Computed values

Zn5Pd6Mn(001) surface (Cmmm)
functional: r2SCAN
vacuum work function: 4.05 eV